Relaxed structures from a DFT study of a Si dangling bond (backed by three Si) near the interface of SiO2 on Si(001) (model 3)

They can include metastable forms and reference structures, such as a clean host or a free molecule. Learned potentials proposed many of the starting structures, and made any amorphous part.

A reaction's end (ClH6O69Si133, net moment 1 μB), relaxed in HSE06 under constraints:
209
Lattice="10.8886 0 0 0 10.8886 0 0.5359 0.1607 30.0152" pbc="T T T"
O 2.822 8.169 0.143
O 8.339 2.677 0.248
Si 1.675 7.075 0.611
Si 3.943 9.29 0.614
Si 4.403 4.141 0.658
Si 1.306 1.267 0.761
Si 7.244 1.559 0.768
Si 9.464 3.722 0.849
Si 9.239 9.156 0.937
Si 7.613 7.468 1.219
Si 2.84 5.426 1.89
Si 8.398 5.457 2.039
Si 0.167 8.177 2.039
Si 5.569 8.224 1.991
Si 2.859 10.897 1.982
Si 5.689 2.782 2.055
Si 0.068 2.595 2.214
Si 8.286 10.892 2.162
Si 4.248 1.388 3.335
Si 1.514 4.081 3.347
Si 4.237 6.769 3.308
Si 7.003 4.144 3.434
Si 9.752 6.777 3.427
Si 1.507 9.562 3.394
Si 6.849 9.568 3.45
Si 9.645 1.278 3.573
Si 2.879 2.731 4.704
Si 5.584 5.468 4.745
Si 2.886 8.156 4.686
Si 8.299 8.162 4.697
Si 5.547 0.066 4.791
Si 8.312 2.742 4.806
Si 0.214 5.424 4.777
Si 0.164 10.837 4.842
Si 1.524 1.375 6.106
Si 6.934 1.397 6.145
Si 4.23 4.091 6.09
Si 9.709 4.083 6.127
Si 1.554 6.813 6.105
Si 6.955 6.826 6.098
Si 4.204 9.532 6.091
Si 9.646 9.485 6.13
Si 8.32 5.448 7.444
Si 0.161 2.715 7.481
Si 5.581 2.754 7.476
Si 2.893 5.454 7.47
Si 0.151 8.143 7.454
Si 5.585 8.19 7.45
Si 2.857 10.888 7.458
Si 8.308 10.897 7.467
Si 4.216 1.377 8.797
Si 9.671 1.361 8.839
Si 1.527 4.081 8.818
Si 6.964 4.101 8.823
Si 4.246 6.823 8.835
Si 9.686 6.788 8.808
Si 1.489 9.526 8.81
Si 6.933 9.551 8.821
Si 8.305 8.154 10.127
Si 2.889 2.728 10.178
Si 8.306 2.733 10.195
Si 11.043 5.425 10.162
Si 5.617 5.46 10.183
Si 2.857 8.186 10.178
Si 5.563 10.933 10.159
Si 11.033 10.876 10.184
Si 1.531 1.355 11.519
Si 6.892 1.401 11.546
Si 4.262 4.092 11.537
Si 9.69 4.091 11.545
Si 1.515 6.774 11.518
Si 6.979 6.819 11.538
Si 9.639 9.497 11.495
Si 4.203 9.591 11.521
Si 10.971 8.089 12.828
Si 5.589 8.224 12.809
Si 8.226 10.842 12.804
Si 11.07 2.71 12.854
Si 2.921 5.453 12.886
Si 8.335 5.455 12.917
Si 2.863 10.925 12.944
Si 5.577 2.777 12.982
Si 9.609 1.316 14.057
Si 1.442 9.438 14.121
Si 1.572 4.057 14.215
Si 4.289 6.895 14.196
Si 6.894 9.526 14.245
Si 6.979 4.164 14.336
Si 9.671 6.794 14.324
Si 4.213 1.413 14.371
Si 10.889 10.753 15.372
Si 8.389 2.678 15.514
Si 2.824 8.176 15.511
Si 11.113 5.392 15.572
Si 5.771 5.763 15.64
Si 8.26 8.191 15.631
Si 3.051 2.975 15.742
Si 5.592 10.904 15.662
O 1.067 0.876 16.095
Si 10.121 3.648 16.76
Si 4.22 4.632 16.848
Si 7.275 1.155 16.905
Si 1.796 6.563 16.877
Si 4.013 9.634 16.874
Si 9.403 9.757 16.882
Si 0.83 2.01 17.224
O 2.344 2.604 17.229
Si 6.91 7.134 17.246
O 3.018 5.61 17.407
O 8.353 10.91 17.411
H 3.105 10.567 17.594
O 5.02 4.01 18.12
H 9.712 4.037 18.122
O 6.755 2.003 18.198
O 1.069 7.204 18.183
O 9.995 8.99 18.204
Si 5.375 8.539 18.377
O 11.208 1.23 18.544
Si 6.31 3.405 18.865
O 7.554 4.454 18.892
O 9.555 6.441 18.935
Si 10.615 7.677 18.931
Si 7.982 6.019 19.11
O 5.979 9.819 19.233
O 4.763 7.523 19.522
Si 10.918 1.233 20.127
O 5.833 3.115 20.365
O 11.037 8.129 20.424
O 9.327 1.167 20.475
O 0.658 2.596 20.687
O 7.71 6.319 20.695
Si 5.647 10.398 20.713
O 0.695 10.769 20.736
O 4.663 0.786 20.754
O 3.249 2.95 21.011
Si 4.562 7.668 21.127
Si 4.714 2.336 21.219
O 1.585 4.951 21.418
Si 10.926 9.431 21.373
O 7.037 10.883 21.35
O 3.046 7.242 21.48
O 4.91 9.202 21.53
Si 8.594 0.247 21.599
Si 1.779 3.332 21.573
O 9.349 9.707 21.624
O 5.528 6.697 21.973
Si 7.017 6.111 22.148
Si 2.334 6.062 22.323
O 6.967 4.557 22.61
O 5.213 2.518 22.751
O 0.769 9.155 22.776
O 8.754 0.972 23.025
O 1.528 2.801 23.072
O 3.464 5.225 23.122
O 7.751 6.94 23.328
O 1.359 6.7 23.433
Si 6.199 3.503 23.577
H 1.987 3.202 23.814
Si 0.668 8.06 23.953
O 10.038 7.713 24.285
O 7.229 2.587 24.413
Si 8.068 1.208 24.457
O 5.334 4.345 24.656
Si 3.908 5.088 24.657
Si 8.573 7.235 24.687
O 7.099 10.832 24.805
O 2.752 4.155 25.321
O 4.016 6.548 25.322
O 1.359 8.642 25.273
O 9.277 1.376 25.521
O 7.926 8.456 25.539
O 8.671 5.867 25.564
O 5.405 8.811 25.716
Si 6.822 9.605 25.836
H 2.801 10.613 25.936
O 0.731 2.65 26.14
Si 4.519 7.633 26.412
Si 2.126 9.42 26.457
Si 10.129 2.192 26.617
Si 1.993 3.542 26.61
O 9.343 3.575 26.931
Si 8.927 5.147 26.993
O 3.228 8.371 27.055
O 6.865 10.333 27.292
O 3.027 2.591 27.4
O 5.167 4.139 27.427
O 5.373 6.785 27.503
O 1.582 4.778 27.552
O 1.054 9.894 27.587
O 10.137 5.956 27.735
O 5.289 1.462 27.824
O 7.534 5.194 27.802
O 10.335 1.143 27.855
Si 4.474 2.822 28.072
Si 5.967 5.393 28.085
Si 6.126 0.245 28.484
Cl 7.908 7.954 28.525
Si 0.557 5.487 28.574
Si 11.036 10.767 28.596
H 8.896 8.859 28.669
O 1.364 6.677 29.321
O 9.939 9.745 29.298
O 5.13 10.141 29.29
O 7.211 0.903 29.484
O 4.353 3.155 29.65
O 10.938 4.391 29.634
O 5.747 5.36 29.696
H 2.369 2.381 29.806
O 0.969 0.355 29.885

A reaction's end (ClH6O69Si133, net moment 1 μB), relaxed in HSE06:
209
Lattice="10.8886 0 0 0 10.8886 0 0.5359 0.1607 30.0152" pbc="T T T"
H 1.976 2.462 0.085
O 8.357 2.643 0.238
O 2.817 8.189 0.162
Si 4.444 4.155 0.637
Si 1.672 7.088 0.613
Si 3.917 9.333 0.624
Si 7.445 7.813 0.738
Si 1.398 1.323 0.794
Si 7.248 1.547 0.77
Si 9.508 3.638 0.866
Si 9.293 9.281 0.853
H 7.773 6.292 1.105
Si 2.841 5.413 1.864
Si 0.139 8.194 2.017
Si 5.539 8.294 1.993
Si 2.859 10.892 2.023
Si 5.694 2.772 2.058
Si 8.304 0.021 2.187
Si 0.074 2.53 2.24
Si 8.5 5.196 2.229
Si 1.498 4.074 3.329
Si 4.247 6.751 3.282
Si 4.253 1.385 3.352
Si 9.725 6.795 3.412
Si 1.492 9.544 3.402
Si 6.973 4.046 3.529
Si 6.85 9.59 3.463
Si 9.625 1.284 3.624
Si 2.865 2.732 4.706
Si 2.885 8.13 4.676
Si 8.272 8.161 4.713
Si 5.541 0.052 4.815
Si 0.172 5.42 4.755
Si 5.565 5.451 4.753
Si 8.289 2.698 4.896
Si 0.156 10.822 4.854
Si 1.517 1.364 6.11
Si 4.216 4.076 6.103
Si 9.697 4.079 6.145
Si 1.54 6.787 6.092
Si 6.938 6.806 6.107
Si 4.191 9.507 6.094
Si 9.64 9.468 6.138
Si 6.92 1.345 6.208
Si 0.154 2.702 7.488
Si 5.563 2.736 7.494
Si 2.874 5.433 7.476
Si 8.308 5.437 7.46
Si 0.144 8.118 7.453
Si 5.572 8.17 7.46
Si 8.301 10.85 7.505
Si 2.847 10.872 7.461
Si 9.663 1.344 8.848
Si 4.2 1.359 8.809
Si 1.515 4.062 8.831
Si 6.95 4.085 8.833
Si 4.228 6.805 8.839
Si 9.676 6.774 8.819
Si 1.476 9.51 8.811
Si 6.918 9.516 8.848
Si 8.295 8.129 10.148
Si 2.875 2.71 10.191
Si 8.294 2.716 10.201
Si 5.602 5.444 10.19
Si 11.031 5.407 10.171
Si 2.843 8.171 10.182
Si 5.55 10.915 10.169
Si 11.024 10.861 10.191
Si 1.519 1.337 11.53
Si 4.25 4.075 11.545
Si 1.503 6.76 11.524
Si 9.627 9.483 11.503
Si 4.189 9.574 11.529
Si 6.879 1.385 11.552
Si 9.678 4.074 11.553
Si 6.965 6.796 11.551
Si 10.961 8.074 12.833
Si 5.578 8.209 12.817
Si 8.213 10.828 12.81
Si 11.059 2.694 12.862
Si 2.911 5.439 12.892
Si 8.323 5.435 12.927
Si 5.567 2.762 12.989
Si 2.853 10.909 12.954
Si 9.595 1.302 14.061
Si 1.431 9.421 14.128
Si 1.561 4.045 14.22
Si 4.28 6.88 14.203
Si 6.967 4.149 14.346
Si 9.66 6.782 14.328
Si 6.882 9.514 14.252
Si 4.204 1.399 14.377
Si 10.88 10.742 15.373
Si 8.379 2.664 15.52
Si 2.816 8.162 15.516
Si 11.103 5.382 15.576
Si 5.764 5.753 15.648
Si 8.252 8.182 15.635
Si 3.045 2.965 15.744
Si 5.582 10.893 15.67
O 1.061 0.876 16.077
Si 10.11 3.639 16.762
Si 7.267 1.144 16.913
Si 4.214 4.62 16.854
Si 1.788 6.549 16.88
Si 4.001 9.623 16.879
Si 9.396 9.749 16.887
Si 0.823 2.003 17.214
O 2.337 2.594 17.229
Si 6.904 7.127 17.252
O 3.009 5.596 17.411
O 8.343 10.897 17.417
H 3.09 10.556 17.596
O 5.014 3.999 18.125
H 9.701 4.021 18.125
O 6.752 1.998 18.204
O 1.062 7.193 18.185
O 9.988 8.978 18.205
Si 5.366 8.532 18.381
O 11.195 1.214 18.525
Si 6.304 3.398 18.873
O 7.545 4.452 18.904
O 9.549 6.429 18.934
Si 10.608 7.666 18.932
Si 7.976 6.016 19.119
O 5.967 9.814 19.233
O 4.761 7.512 19.524
Si 10.915 1.223 20.109
O 5.829 3.107 20.37
O 11.029 8.119 20.423
O 9.325 1.156 20.457
O 0.659 2.585 20.665
O 7.709 6.329 20.703
Si 5.646 10.386 20.719
O 0.699 10.761 20.711
O 4.665 0.775 20.772
O 3.246 2.934 21.016
Si 4.557 7.655 21.13
Si 4.713 2.328 21.23
O 7.042 10.863 21.348
O 1.581 4.942 21.383
Si 10.935 9.43 21.364
O 3.038 7.236 21.475
O 4.912 9.188 21.533
Si 8.597 0.245 21.593
Si 1.772 3.326 21.558
O 9.361 9.711 21.635
O 5.519 6.679 21.973
Si 7.017 6.115 22.157
Si 2.316 6.05 22.302
O 6.988 4.556 22.607
O 5.217 2.523 22.757
O 0.801 9.158 22.753
O 8.75 0.997 23.004
O 1.501 2.809 23.06
O 3.441 5.21 23.104
O 7.728 6.957 23.343
O 1.319 6.68 23.396
Si 6.209 3.51 23.576
H 1.953 3.207 23.806
Si 0.666 8.058 23.922
O 10.02 7.769 24.238
O 7.226 2.588 24.42
Si 8.093 1.225 24.452
O 5.346 4.377 24.636
Si 3.918 5.115 24.633
Si 8.581 7.253 24.685
O 7.162 10.827 24.821
O 4.024 6.596 25.25
O 1.374 8.607 25.243
O 2.781 4.201 25.345
O 9.32 1.421 25.485
O 8.731 5.878 25.538
O 7.939 8.427 25.606
O 5.427 8.831 25.67
Si 6.848 9.606 25.845
H 2.839 10.598 25.784
O 0.77 2.696 26.089
Si 4.528 7.66 26.36
Si 2.154 9.445 26.378
Si 10.172 2.24 26.577
Si 2.017 3.574 26.618
O 9.38 3.614 26.909
Si 8.95 5.175 26.979
O 3.251 8.41 27.012
O 6.856 10.305 27.31
O 3.046 2.626 27.423
O 5.195 4.161 27.407
O 5.355 6.791 27.449
O 1.099 9.975 27.483
O 1.565 4.785 27.574
O 10.389 1.226 27.824
O 5.321 1.469 27.771
O 7.546 5.227 27.76
O 10.128 5.992 27.763
Si 4.52 2.834 28.044
Si 5.983 5.43 28.058
Si 6.12 0.25 28.478
Si 11.155 10.872 28.534
Si 0.547 5.508 28.591
Cl 7.745 7.98 28.736
O 1.367 6.7 29.32
O 10.103 9.923 29.317
O 5.092 10.187 29.298
O 7.195 0.897 29.496
O 4.471 3.134 29.631
O 1.254 0.531 29.674
O 10.928 4.436 29.677
O 5.763 5.394 29.675

A reaction's end (ClH5O69Si133), relaxed in HSE06:
208
Lattice="10.8886 0 0 0 10.8886 0 0.5359 0.1607 30.0152" pbc="T T T"
O 2.833 8.177 0.171
O 8.328 2.702 0.261
Si 4.425 4.116 0.63
Si 1.676 7.081 0.608
Si 3.948 9.305 0.64
Si 1.324 1.315 0.761
Si 7.25 1.563 0.772
Si 9.45 3.755 0.849
Si 7.528 7.482 0.938
Si 9.241 9.177 0.875
Si 2.844 5.412 1.862
Si 2.851 0.028 1.994
Si 8.351 5.509 1.985
Si 0.157 8.2 2.022
Si 5.575 8.233 2.02
Si 5.691 2.78 2.063
Si 0.039 2.605 2.217
Si 8.299 10.891 2.158
Si 4.245 1.395 3.345
Si 1.5 4.09 3.333
Si 4.224 6.762 3.301
Si 6.996 4.168 3.416
Si 9.733 6.796 3.398
Si 1.496 9.572 3.391
Si 6.848 9.595 3.46
Si 9.628 1.29 3.58
Si 2.866 2.743 4.705
Si 5.571 5.47 4.743
Si 2.872 8.156 4.679
Si 8.292 8.176 4.709
Si 5.538 0.066 4.804
Si 8.293 2.76 4.802
Si 0.177 5.435 4.756
Si 0.156 10.848 4.84
Si 1.514 1.382 6.107
Si 6.921 1.409 6.145
Si 4.217 4.097 6.092
Si 9.693 4.09 6.125
Si 1.528 6.819 6.09
Si 6.941 6.829 6.096
Si 4.189 9.527 6.092
Si 9.641 9.499 6.131
Si 8.306 5.453 7.446
Si 0.149 2.72 7.479
Si 5.564 2.758 7.479
Si 2.871 5.46 7.461
Si 0.136 8.147 7.454
Si 5.573 8.191 7.453
Si 2.844 10.89 7.458
Si 8.294 10.904 7.467
Si 4.202 1.378 8.798
Si 9.659 1.365 8.839
Si 1.513 4.085 8.817
Si 6.949 4.104 8.824
Si 4.226 6.825 8.831
Si 9.672 6.791 8.809
Si 1.476 9.529 8.811
Si 6.919 9.555 8.821
Si 8.291 8.157 10.127
Si 2.873 2.73 10.177
Si 8.291 2.735 10.196
Si 11.029 5.427 10.162
Si 5.599 5.461 10.181
Si 2.842 8.188 10.178
Si 5.549 10.934 10.161
Si 11.018 10.879 10.184
Si 1.517 1.356 11.519
Si 6.878 1.401 11.547
Si 4.247 4.091 11.537
Si 9.676 4.092 11.545
Si 1.502 6.775 11.519
Si 6.963 6.82 11.535
Si 9.625 9.498 11.495
Si 4.189 9.591 11.522
Si 10.957 8.089 12.827
Si 5.575 8.224 12.81
Si 8.211 10.842 12.805
Si 11.056 2.709 12.854
Si 2.908 5.452 12.887
Si 8.32 5.455 12.915
Si 2.849 10.926 12.944
Si 5.562 2.776 12.983
Si 9.595 1.315 14.056
Si 1.429 9.437 14.121
Si 1.559 4.055 14.215
Si 4.278 6.892 14.197
Si 6.88 9.524 14.247
Si 6.965 4.163 14.335
Si 9.656 6.794 14.322
Si 4.199 1.41 14.374
Si 10.876 10.752 15.372
Si 8.375 2.676 15.512
Si 2.812 8.174 15.509
Si 11.098 5.39 15.569
Si 5.76 5.76 15.642
Si 8.246 8.189 15.633
Si 3.037 2.973 15.745
Si 5.577 10.9 15.665
O 1.053 0.88 16.088
Si 10.105 3.648 16.758
Si 7.261 1.153 16.905
Si 4.208 4.629 16.85
Si 1.783 6.56 16.871
Si 4.001 9.626 16.878
Si 9.39 9.756 16.884
Si 0.814 2.009 17.222
O 2.328 2.603 17.23
Si 6.901 7.127 17.251
O 3.005 5.609 17.403
O 8.339 10.909 17.41
H 3.092 10.559 17.598
O 5.008 4.01 18.124
H 9.694 4.038 18.118
O 6.742 2.003 18.195
O 1.055 7.202 18.174
O 9.981 8.987 18.205
Si 5.363 8.528 18.382
O 11.184 1.224 18.535
Si 6.296 3.402 18.87
O 7.54 4.451 18.901
O 9.545 6.436 18.935
Si 10.604 7.672 18.929
Si 7.974 6.014 19.122
O 5.965 9.809 19.234
O 4.762 7.506 19.526
Si 10.907 1.225 20.121
O 5.819 3.103 20.366
O 11.036 8.12 20.419
O 9.319 1.156 20.479
O 0.652 2.586 20.675
O 7.712 6.311 20.71
Si 5.641 10.38 20.72
O 0.692 10.761 20.719
O 4.659 0.768 20.768
O 3.24 2.929 21.022
Si 4.561 7.645 21.133
Si 4.707 2.32 21.228
O 1.577 4.939 21.399
Si 10.931 9.425 21.367
O 7.035 10.859 21.35
O 3.042 7.225 21.482
O 4.912 9.179 21.535
Si 8.59 0.23 21.603
Si 1.768 3.322 21.57
O 9.354 9.696 21.624
O 5.523 6.667 21.976
Si 7.018 6.094 22.163
Si 2.319 6.045 22.315
O 6.987 4.535 22.616
O 5.216 2.506 22.755
O 0.788 9.151 22.761
O 8.74 0.952 23.029
O 1.498 2.799 23.069
O 3.442 5.197 23.111
O 7.735 6.933 23.348
O 1.331 6.683 23.413
Si 6.209 3.484 23.583
H 1.96 3.191 23.814
Si 0.665 8.056 23.936
O 10.022 7.752 24.254
O 7.216 2.55 24.428
Si 8.085 1.186 24.476
O 5.343 4.349 24.642
Si 3.913 5.085 24.641
Si 8.588 7.214 24.694
O 7.162 10.788 24.868
O 2.775 4.155 25.334
O 4.015 6.561 25.269
O 1.367 8.617 25.257
O 9.316 1.385 25.502
O 8.749 5.825 25.523
O 7.935 8.369 25.633
O 5.424 8.802 25.709
Si 6.857 9.556 25.884
H 2.817 10.589 25.886
O 0.773 2.634 26.126
Si 4.521 7.623 26.381
Si 2.135 9.412 26.432
Si 10.171 2.183 26.606
Si 2.022 3.529 26.618
O 9.396 3.568 26.93
Si 8.963 5.13 26.97
O 3.236 8.363 27.034
O 3.059 2.577 27.407
O 5.201 4.113 27.411
O 6.895 10.229 27.363
O 5.357 6.748 27.458
O 1.589 4.757 27.564
O 1.073 9.898 27.555
O 7.549 5.17 27.733
O 10.143 5.963 27.738
O 10.359 1.149 27.845
O 5.333 1.423 27.773
Si 4.524 2.787 28.045
Si 5.993 5.385 28.056
Si 6.149 0.22 28.493
Si 0.566 5.492 28.57
Si 11.072 10.774 28.581
Cl 7.72 7.774 28.93
O 1.377 6.685 29.311
O 10 9.801 29.316
O 5.126 10.164 29.323
O 7.214 0.915 29.489
O 4.433 3.093 29.633
O 10.943 4.413 29.648
O 5.768 5.334 29.671
O 1.097 0.42 29.792
H 2.412 2.518 29.914
